Calculations on Ni4Co [#87] with r2SCAN meta-GGA yield a cell volume per atom of 10.5 A^3/atom.